Simulation summary

gaseous InMe2F, name: fluorodimethylindium; binary-encounter-Bethe (BEB) theory on G0W0 levels//ωB97X-D3(BJ) (remark: not checked against measurements); 12 eV total electron ionisation (EI) cross-section 0.253 Å²; 15 eV total electron ionisation (EI) cross-section 1.18 Å²; 20 eV total electron ionisation (EI) cross-section 3.68 Å²; 30 eV total electron ionisation (EI) cross-section 7.31 Å²; 50 eV total electron ionisation (EI) cross-section 10.7 Å²; 70 eV total electron ionisation (EI) cross-section 11.7 Å²
gaseous SiOFBr, name: bromofluorooxosilicon; binary-encounter-Bethe (BEB) theory on G0W0 levels//ωB97X-D3(BJ) (remark: not checked against measurements); 12 eV total electron ionisation (EI) cross-section 0.0275 Å²; 15 eV total electron ionisation (EI) cross-section 0.867 Å²; 20 eV total electron ionisation (EI) cross-section 2.71 Å²; 30 eV total electron ionisation (EI) cross-section 5.53 Å²; 50 eV total electron ionisation (EI) cross-section 8.07 Å²; 70 eV total electron ionisation (EI) cross-section 8.77 Å²
gaseous NbO2(OH), name: hydroxodioxoniobium; binary-encounter-Bethe (BEB) theory on G0W0 levels//ωB97X-D3(BJ) (remark: not checked against measurements); 12 eV total electron ionisation (EI) cross-section 0.162 Å²; 15 eV total electron ionisation (EI) cross-section 1.28 Å²; 20 eV total electron ionisation (EI) cross-section 3.39 Å²; 30 eV total electron ionisation (EI) cross-section 6.27 Å²; 50 eV total electron ionisation (EI) cross-section 8.94 Å²; 70 eV total electron ionisation (EI) cross-section 9.85 Å²
gaseous AsF2Br, name: bromodifluoroarsine; binary-encounter-Bethe (BEB) theory on G0W0 levels//ωB97X-D3(BJ) (remark: not checked against measurements); 12 eV total electron ionisation (EI) cross-section 0.144 Å²; 15 eV total electron ionisation (EI) cross-section 1.11 Å²; 20 eV total electron ionisation (EI) cross-section 3.04 Å²; 30 eV total electron ionisation (EI) cross-section 6.00 Å²; 50 eV total electron ionisation (EI) cross-section 8.58 Å²; 70 eV total electron ionisation (EI) cross-section 9.27 Å²
gaseous TaO2Cl, name: chlorodioxotantalum; binary-encounter-Bethe (BEB) theory on G0W0 levels//ωB97X-D3(BJ) (remark: not checked against measurements); 12 eV total electron ionisation (EI) cross-section 0.0906 Å²; 15 eV total electron ionisation (EI) cross-section 1.38 Å²; 20 eV total electron ionisation (EI) cross-section 3.94 Å²; 30 eV total electron ionisation (EI) cross-section 7.28 Å²; 50 eV total electron ionisation (EI) cross-section 10.2 Å²; 70 eV total electron ionisation (EI) cross-section 11.0 Å²
gaseous RuO3F, name: fluorotrioxoruthenium; binary-encounter-Bethe (BEB) theory on Hartree-Fock orbitals with an ωB97M-V threshold (remark: not checked against measurements; its ionization threshold is unsure); 12 eV total electron ionisation (EI) cross-section 0.0578 Å²; 15 eV total electron ionisation (EI) cross-section 0.314 Å²; 20 eV total electron ionisation (EI) cross-section 1.25 Å²
gaseous NbCl4(OtBu), name: (tert-butoxo)tetrachloroniobium; binary-encounter-Bethe (BEB) theory on Hartree-Fock orbitals with an ωB97M-V threshold (remark: not checked against measurements); 12 eV total electron ionisation (EI) cross-section 0.205 Å²; 15 eV total electron ionisation (EI) cross-section 2.18 Å²; 20 eV total electron ionisation (EI) cross-section 8.24 Å²; 30 eV total electron ionisation (EI) cross-section 17.0 Å²; 50 eV total electron ionisation (EI) cross-section 24.6 Å²; 70 eV total electron ionisation (EI) cross-section 26.4 Å²
gaseous VO2Cl, name: chlorodioxovanadium; binary-encounter-Bethe (BEB) theory on G0W0 levels//ωB97X-D3(BJ) (remark: not checked against measurements); 12 eV total electron ionisation (EI) cross-section 0.0104 Å²; 15 eV total electron ionisation (EI) cross-section 0.861 Å²; 20 eV total electron ionisation (EI) cross-section 2.98 Å²; 30 eV total electron ionisation (EI) cross-section 5.88 Å²; 50 eV total electron ionisation (EI) cross-section 8.54 Å²; 70 eV total electron ionisation (EI) cross-section 9.37 Å²
gaseous Nb(iPr)F4, name: tetrafluoro(isopropyl)niobium; binary-encounter-Bethe (BEB) theory on Hartree-Fock orbitals with an ωB97M-V threshold (remark: not checked against measurements); 12 eV total electron ionisation (EI) cross-section 0.194 Å²; 15 eV total electron ionisation (EI) cross-section 0.623 Å²; 20 eV total electron ionisation (EI) cross-section 2.58 Å²; 30 eV total electron ionisation (EI) cross-section 7.21 Å²; 50 eV total electron ionisation (EI) cross-section 11.9 Å²; 70 eV total electron ionisation (EI) cross-section 13.7 Å²
gaseous Hf(CH2SiMe3)Cl3, name: trichloro(trimethylsilylmethyl)hafnium; binary-encounter-Bethe (BEB) theory on G0W0 levels//ωB97X-D3(BJ) (remark: not checked against measurements); 12 eV total electron ionisation (EI) cross-section 0.523 Å²; 15 eV total electron ionisation (EI) cross-section 4.12 Å²; 20 eV total electron ionisation (EI) cross-section 11.7 Å²; 30 eV total electron ionisation (EI) cross-section 21.7 Å²; 50 eV total electron ionisation (EI) cross-section 29.1 Å²; 70 eV total electron ionisation (EI) cross-section 30.3 Å²
gaseous PdOCl, name: chlorooxopalladium; binary-encounter-Bethe (BEB) theory on G0W0 levels//ωB97X-D3(BJ) (remark: not checked against measurements); 12 eV total electron ionisation (EI) cross-section 0.262 Å²; 15 eV total electron ionisation (EI) cross-section 1.52 Å²; 20 eV total electron ionisation (EI) cross-section 3.83 Å²; 30 eV total electron ionisation (EI) cross-section 6.96 Å²; 50 eV total electron ionisation (EI) cross-section 9.60 Å²; 70 eV total electron ionisation (EI) cross-section 10.3 Å²
gaseous CoCl2(OMe2), name: dichloro(dimethyl ether)cobalt; binary-encounter-Bethe (BEB) theory on G0W0 levels//ωB97X-D3(BJ) (remark: not checked against measurements); 12 eV total electron ionisation (EI) cross-section 0.463 Å²; 15 eV total electron ionisation (EI) cross-section 2.28 Å²; 20 eV total electron ionisation (EI) cross-section 5.69 Å²; 30 eV total electron ionisation (EI) cross-section 10.9 Å²; 50 eV total electron ionisation (EI) cross-section 15.7 Å²; 70 eV total electron ionisation (EI) cross-section 17.0 Å²
gaseous CuCl2, name: copper dichloride; binary-encounter-Bethe (BEB) theory on Hartree-Fock orbitals with an ωB97M-V threshold (remark: not checked against measurements); 12 eV total electron ionisation (EI) cross-section 0.0857 Å²; 15 eV total electron ionisation (EI) cross-section 1.08 Å²
gaseous EtPO3H2, name: ethylphosphonic acid; binary-encounter-Bethe (BEB) theory on G0W0 levels//ωB97X-D3(BJ) (remark: not checked against measurements); 12 eV total electron ionisation (EI) cross-section 0.112 Å²; 15 eV total electron ionisation (EI) cross-section 1.07 Å²; 20 eV total electron ionisation (EI) cross-section 3.83 Å²; 30 eV total electron ionisation (EI) cross-section 8.34 Å²; 50 eV total electron ionisation (EI) cross-section 12.5 Å²; 70 eV total electron ionisation (EI) cross-section 13.8 Å²
gaseous MoF2Cl4, name: tetrachlorodifluoromolybdenum; binary-encounter-Bethe (BEB) theory on G0W0 levels//ωB97X-D3(BJ) (remark: not checked against measurements); 12 eV total electron ionisation (EI) cross-section 0.0878 Å²; 15 eV total electron ionisation (EI) cross-section 2.12 Å²; 20 eV total electron ionisation (EI) cross-section 6.69 Å²; 30 eV total electron ionisation (EI) cross-section 13.1 Å²; 50 eV total electron ionisation (EI) cross-section 18.6 Å²; 70 eV total electron ionisation (EI) cross-section 19.9 Å²
gaseous CNMe, name: methyl isocyanide; binary-encounter-Bethe (BEB) theory on G0W0 levels//ωB97X-D3(BJ) (remark: not checked against measurements); 12 eV total electron ionisation (EI) cross-section 0.0255 Å²; 15 eV total electron ionisation (EI) cross-section 0.564 Å²; 20 eV total electron ionisation (EI) cross-section 1.80 Å²; 30 eV total electron ionisation (EI) cross-section 3.87 Å²; 50 eV total electron ionisation (EI) cross-section 5.73 Å²; 70 eV total electron ionisation (EI) cross-section 6.21 Å²
gaseous SnCl(OEt), name: chloro(ethoxo)tin; binary-encounter-Bethe (BEB) theory on G0W0 levels//ωB97X-D3(BJ) (remark: not checked against measurements); 12 eV total electron ionisation (EI) cross-section 0.668 Å²; 15 eV total electron ionisation (EI) cross-section 2.60 Å²; 20 eV total electron ionisation (EI) cross-section 6.21 Å²; 30 eV total electron ionisation (EI) cross-section 11.1 Å²; 50 eV total electron ionisation (EI) cross-section 14.8 Å²; 70 eV total electron ionisation (EI) cross-section 15.4 Å²
gaseous RuF2Cl, name: chlorodifluororuthenium; binary-encounter-Bethe (BEB) theory on G0W0 levels//ωB97X-D3(BJ) (remark: not checked against measurements); 12 eV total electron ionisation (EI) cross-section 0.160 Å²; 15 eV total electron ionisation (EI) cross-section 1.06 Å²; 20 eV total electron ionisation (EI) cross-section 3.30 Å²; 30 eV total electron ionisation (EI) cross-section 6.61 Å²; 50 eV total electron ionisation (EI) cross-section 9.60 Å²; 70 eV total electron ionisation (EI) cross-section 10.6 Å²
gaseous TiCl3(NH2), name: amidotrichlorotitanium; binary-encounter-Bethe (BEB) theory on G0W0 levels//ωB97X-D3(BJ) (remark: not checked against measurements); 12 eV total electron ionisation (EI) cross-section 0.176 Å²; 15 eV total electron ionisation (EI) cross-section 2.33 Å²; 20 eV total electron ionisation (EI) cross-section 6.33 Å²; 30 eV total electron ionisation (EI) cross-section 11.5 Å²; 50 eV total electron ionisation (EI) cross-section 15.6 Å²; 70 eV total electron ionisation (EI) cross-section 16.4 Å²
gaseous BH2Et, name: ethylborane; binary-encounter-Bethe (BEB) theory on G0W0 levels//ωB97X-D3(BJ) (remark: not checked against measurements); 12 eV total electron ionisation (EI) cross-section 0.0334 Å²; 15 eV total electron ionisation (EI) cross-section 0.871 Å²; 20 eV total electron ionisation (EI) cross-section 2.98 Å²; 30 eV total electron ionisation (EI) cross-section 6.05 Å²; 50 eV total electron ionisation (EI) cross-section 8.40 Å²; 70 eV total electron ionisation (EI) cross-section 8.81 Å²
gaseous AsOF, name: fluorooxoarsenic; binary-encounter-Bethe (BEB) theory on G0W0 levels//ωB97X-D3(BJ) (remark: not checked against measurements); 12 eV total electron ionisation (EI) cross-section 0.0122 Å²; 15 eV total electron ionisation (EI) cross-section 0.424 Å²; 20 eV total electron ionisation (EI) cross-section 1.54 Å²; 30 eV total electron ionisation (EI) cross-section 3.40 Å²; 50 eV total electron ionisation (EI) cross-section 5.18 Å²; 70 eV total electron ionisation (EI) cross-section 5.78 Å²
gaseous Zn(OSiMe3)2, name: bis(trimethylsiloxo)zinc; binary-encounter-Bethe (BEB) theory on G0W0 levels//ωB97X-D3(BJ) (remark: not checked against measurements); 12 eV total electron ionisation (EI) cross-section 0.714 Å²; 15 eV total electron ionisation (EI) cross-section 3.57 Å²; 20 eV total electron ionisation (EI) cross-section 10.7 Å²; 30 eV total electron ionisation (EI) cross-section 20.8 Å²; 50 eV total electron ionisation (EI) cross-section 29.2 Å²; 70 eV total electron ionisation (EI) cross-section 31.1 Å²
gaseous GeO(OH), name: hydroxooxogermanium; binary-encounter-Bethe (BEB) theory on G0W0 levels//ωB97X-D3(BJ) (remark: not checked against measurements); 12 eV total electron ionisation (EI) cross-section 0.128 Å²; 15 eV total electron ionisation (EI) cross-section 0.862 Å²; 20 eV total electron ionisation (EI) cross-section 2.31 Å²; 30 eV total electron ionisation (EI) cross-section 4.39 Å²; 50 eV total electron ionisation (EI) cross-section 6.24 Å²; 70 eV total electron ionisation (EI) cross-section 6.75 Å²
gaseous InCl3(NMe3), name: trichloro(trimethylamine)indium; binary-encounter-Bethe (BEB) theory on Hartree-Fock orbitals with an ωB97M-V threshold (remark: not checked against measurements); 12 eV total electron ionisation (EI) cross-section 0.144 Å²; 15 eV total electron ionisation (EI) cross-section 2.37 Å²
gaseous TiH4, name: titanium tetrahydride; binary-encounter-Bethe (BEB) theory on G0W0 levels//ωB97X-D3(BJ) (remark: not checked against measurements); 12 eV total electron ionisation (EI) cross-section 0.154 Å²; 15 eV total electron ionisation (EI) cross-section 1.26 Å²; 20 eV total electron ionisation (EI) cross-section 2.85 Å²; 30 eV total electron ionisation (EI) cross-section 4.63 Å²; 50 eV total electron ionisation (EI) cross-section 5.74 Å²; 70 eV total electron ionisation (EI) cross-section 5.90 Å²
gaseous TaCl4(OtBu), name: (tert-butoxo)tetrachlorotantalum; binary-encounter-Bethe (BEB) theory on G0W0 levels//ωB97X-D3(BJ) (remark: not checked against measurements); 12 eV total electron ionisation (EI) cross-section 0.525 Å²; 15 eV total electron ionisation (EI) cross-section 3.82 Å²; 20 eV total electron ionisation (EI) cross-section 11.1 Å²; 30 eV total electron ionisation (EI) cross-section 21.2 Å²; 50 eV total electron ionisation (EI) cross-section 29.2 Å²; 70 eV total electron ionisation (EI) cross-section 30.8 Å²
gaseous CF3CF=CH2, name: 2,3,3,3-tetrafluoropropene; binary-encounter-Bethe (BEB) theory on G0W0 levels//ωB97X-D3(BJ) (remark: not checked against measurements); 12 eV total electron ionisation (EI) cross-section 0.0570 Å²; 15 eV total electron ionisation (EI) cross-section 0.334 Å²; 20 eV total electron ionisation (EI) cross-section 1.56 Å²; 30 eV total electron ionisation (EI) cross-section 4.63 Å²; 50 eV total electron ionisation (EI) cross-section 8.05 Å²; 70 eV total electron ionisation (EI) cross-section 9.45 Å²
gaseous NiCl(OH), name: chloro(hydroxo)nickel; binary-encounter-Bethe (BEB) theory on Hartree-Fock orbitals with an ωB97M-V threshold (remark: not checked against measurements); 12 eV total electron ionisation (EI) cross-section 0.0194 Å²; 15 eV total electron ionisation (EI) cross-section 0.809 Å²